Simulation summary

According to PBE0, BaSc2ZrO6 [P4/mmm, No. 123] has a calculated band gap of 3.2 eV.